1. CH3NH* dissociation to CH3N* + H* over ε-TaN(10-11) with N termination: harmonic transition-state theory on optB88-vdW//rev-vdW-DF2 (remark: the same calculation in rev-vdW-DF2 missed its lab check on barriers) log10 of the rate constant of the forward reaction in s⁻¹ at 200 °C 5.8, log10 of the rate constant of the forward reaction in s⁻¹ at 300 °C 7.1, log10 of the rate constant of the forward reaction in s⁻¹ at 400 °C 8.0, base-10 logarithm of the per-site reverse rate constant in s⁻¹ at 300 °C and unit coverages -0.6
2. bond scission in HN(CH3)2* yielding N(CH3)2* + H* on hexagonal MoSi2(10-11) terminated by Si atoms: harmonic transition-state theory on r²SCAN+rVV10//rev-vdW-DF2 (remark: the same calculation in rev-vdW-DF2 missed its lab check on barriers) log10 of the rate constant of the forward reaction in s⁻¹ at 200 °C 5.0, log10 of the rate constant of the forward reaction in s⁻¹ at 300 °C 6.5, log10 of the rate constant of the forward reaction in s⁻¹ at 400 °C 7.5, base-10 logarithm of the per-site reverse rate constant in s⁻¹ at 300 °C and unit coverages 2.5, log10 of the reactive sticking coefficient at 300 °C -0.1